DFT results

monoclinic Bi3Se2S2 (201) [C2/m] | r2SCAN+rVV10 (remark: perhaps lowered by a distortion) | surface energy 0.27 J/m²
tetragonal Pm3Nb2N6 (100) [I4/mmm] | DFT-r2SCAN | surface energy 1.39 J/m²